Computed values

1. MnBiO2Cl [No. 11]: r²SCAN+U+rVV10 net spin moment 0.00 Bohr magnetons per atom
2. Ni4SrSi2 [No. 140]: DFT-r2SCAN Sr-4d N(EF) per eV per Sr atom 0.30, Ni-3d N(EF) per eV per Ni atom 0.59, Si-3p N(EF) per eV per Si atom 0.38
3. Zn15Pt2Sr2 [No. 166]: DFT-r2SCAN EFG tensor eigenvalue Vzz for Sr -1.74 ×10²¹ V/m², asymmetry parameter of the electric field gradient at Sr 0.00, Sr quadrupolar coupling constant CQ (absolute value) 12.9 MHz, frequency of the uppermost Sr NQR line 2.14 MHz
4. FeSrF5 [No. 71]: r²SCAN+U net spin moment 0.00 Bohr magnetons per atom
5. Ba5Bi2OSe [P4/mmm]: r²SCAN shifted to the HSE06 gap with spin–orbit coupling ordinary refractive index at 589 nm 2.95, refractive index for 589 nm light polarised parallel to the c-axis 3.09
6. TaIrGe [F-43m]: DFT-r2SCAN NN Ir–Ge separation 2.59 Å, NN Ta–Ir separation 2.59 Å
7. AgYCaS3 [No. 63]: DFT-r2SCAN distance to the convex hull 87 meV per atom, cohesive energy (E_coh) 4.77 eV atom⁻¹, density ρ 4.19 g cm⁻³
8. La2MgPd4Si3 [P-4m2]: DFT-r2SCAN ⟨V_Bader⟩(La) 21.4 Å³, ⟨V_Bader⟩(Mg) 6.1 Å³, ⟨V_Bader⟩(Pd) 22.2 Å³, ⟨V_Bader⟩(Si) 17.1 Å³
9. Bi2InSe4Cl [C2/m]: r²SCAN+rVV10 single-crystal elastic constant C46 0.1 GPa
10. ThRu4As12 [Im-3]: DFT-r2SCAN atomic volume 18.3 A^3/atom
11. CaIrGa2Al2 [Pmma]: DFT-r2SCAN atomic volume 18.3 A^3/atom
12. In2IrBa6 [No. 14]: DFT-r2SCAN EFG tensor eigenvalue Vzz for In -2.98 ×10²¹ V/m², asymmetry parameter of the electric field gradient at In 0.45, In quadrupolar coupling constant CQ (absolute value) 55.6 MHz, frequency of the uppermost In NQR line 9.11 MHz
13. LaP3O9·3H2O [P-6]: DFT-r2SCAN spacing of the two lowest CBs 0.00 eV, hole effective mass 16 mₑ, density-of-states mass md* for holes 20 mₑ, effective density of states in the valence band at room temperature 2.3e+21 per cm³, energy separation ΔE to the next valence band 0.08 eV
14. Y3Au4Ga2 [C2/m]: DFT-r2SCAN electronic density of states at the Fermi level N(EF) 0.46 per eV per atom
15. MnV2B2 [No. 127]: DFT-r2SCAN small-sphere absorption in water over the 400–700 nm range 10 μm²/μm³, small-sphere absorption in water over the 700–1350 nm range 4.2 μm²/μm³
16. antiperovskite InSc3C [No. 221]: DFT-r2SCAN lightness (L*) 74, a* -1, color parameter b* -9, C* value in CIELAB color space 9
17. RbTiSnCl6 [C2]: r²SCAN+U+rVV10 shifted to the HSE06 gap direct-transition absorption onset at α = 1 × 10⁴ cm⁻¹ 2.77 eV, calculated E_onset − Eg 0.05 eV, direct-transition absorption onset at α = 10 × 10⁴ cm⁻¹ 3.48 eV, direct-transition absorption coefficient α(589 nm) 0.00 per μm, theoretical maximum power conversion efficiency of a 0.5 μm thick solar cell from direct absorption 4.7 %
18. Cd2KIO6 [No. 146]: DFT-r2SCAN EFG tensor eigenvalue Vzz for K 1.55 ×10²¹ V/m², asymmetry parameter of the electric field gradient at K 0.00, K quadrupolar coupling constant CQ (absolute value) 2.26 MHz, frequency of the uppermost K NQR line 1.13 MHz, EFG tensor eigenvalue Vzz for I 0.45 ×10²¹ V/m², asymmetry parameter of the electric field gradient at I 0.00
19. Sr5Pa3O12 [P-62m]: DFT-r2SCAN calculated band-gap energy (incl. SOC) 0.00 eV
20. MnRhPdAl [I-4m2]: DFT-r2SCAN atomic volume 14.0 A^3/atom
21. Mn4O(PO4)2 [P21/c]: r²SCAN+U n(Mn 3d) per atom summed over filled states 5.2, DOS-weighted average of E − E_VBM over occupied Mn 3d states -2.56 eV, n(P 3p) per atom summed over filled states 1.0, DOS-weighted average of E − E_VBM over occupied P 3p states -6.77 eV, n(O 2p) per atom summed over filled states 5.1, DOS-weighted average of E − E_VBM over occupied O 2p states -4.42 eV
22. Sn2NbTi5 [No. 139]: DFT-r2SCAN ε1 at 633 nm -1.8, imaginary permittivity ε″ at 633 nm 21
23. AlFe4La [No. 65]: DFT-r2SCAN atomic volume 16.4 A^3/atom
24. CsPuVCl6 [P312]: r²SCAN+U ΔEf -2.14 eV atom⁻¹